Simulation summary

1. rhombohedral ordered Ge₁.₅Si₁.₅N₄ in R3̄m, Va_Si×, supercell size: 28 atoms: DFT (PBEsol) (remark: doubtful: the moment doesn't fit the electron count, so bands are partly filled on this k-mesh) net spin moment of the cell 1.244 μB, largest spin moment on one atom 0.100 μB
2. GeSe (germanium(II) selenide), Va_Se× in a sheet, supercell size: 36 atoms, chemical potential limit: Se-rich: DFT (PBE) defect formation energy 2.12 eV
3. orthorhombic In2 N6 Sc1 Y3 in Pmmm, Va_In×, supercell size: 24 atoms, reference: pure elements: DFT (PBEsol) defect formation energy 3.99 eV
4. (010) monoclinic Ge2 Ni1 Pd1 surface in P2₁/m, thickness t = 3.5 Å: DFT (PBEsol) work function 4.64 eV
5. monoclinic As2 Be1 Ge2 P2 Zn1 in C2: DFT (PBEsol) mean distance from Zn to its 4 nearest neighbours 2.372 Å, mean distance from Be to its 4 nearest neighbours 2.220 Å
6. (110) tetragonal ordered Ta₀.₅Nb₀.₅C surface in P4/mmm, thickness t = 4.4 Å: DFT (PBEsol) surface energy 1.90 J/m2
7. InGaPSb in Pmm2, Sn substituting for Sb, 1 in 8: DFT (PBE) theoretical gap between filled and empty levels 0.000 eV
8. monoclinic C3 Ge4 Sn3 in Cm: DFT (PBE) energy of formation 0.61 eV/atom
9. (010) orthorhombic Ir1 O5 W1 surface in Amm2, thickness t = 7.8 Å: DFT (PBEsol) work function 5.76 eV
10. rhombohedral LiAlS₂ (lithium aluminum disulfide) in R3m, (112̄0) face, thickness t = 11.3 Å: PBE+D3 electron affinity 3.71 eV
11. orthorhombic ZrNBr (zirconium nitride bromide) in Pmmn, ultrathin sheet, N = 2 layers: r2SCAN+D3(BJ) hole mass (harmonic mean over directions) 0.529 m_e
12. Mg4Se3Te in Cm: DFT (PBEsol) shortest distance between two atoms 2.564 Å